{"compound": "Li2MgGeTe4", "space_group": "I-4", "method": "PET-MAD-S 1.6 (machine-learned potential)", "G_VRH [GPa]": 10.98, "VRH-averaged elastic modulus E [GPa]": 28.84, "c11 [GPa]": 33.91, "c12 [GPa]": 19.92, "c13 [GPa]": 22.08, "c33 [GPa]": 36.80}
{"compound": "Lu2PbI2", "space_group": "R-3m", "system": "-1.5% biaxial strain in the (0001) plane", "method": "HSE06+D3(BJ)", "average volume per atom [Å^3/atom]": 31.7}